Within PBEsol+SOC, Nb2CuS5O in P1, #1 (remark: doubtful: it includes the strain energy of another functional's geometry) is found to have a ΔH_mix relative to CuNb2O6 (P-1) and CuNb2S6 (P-1) of 29.26 meV/atom.